Calculated properties

bare Ru(0001) surface, intact adsorbed SiMe2(NMe2)2, coverage 0.99 per nm² by r2SCAN on r2SCAN+rVV10 geometries → work function with the adsorbate 3.01 eV
RuAl(110) (clean surface), reacted HF (split into F (on Al and Ru) and H (on Ru)), coverage 1.00 per nm² by r2SCAN on r2SCAN+rVV10 geometries (remark: other products may be lower) → work function with the adsorbate 4.89 eV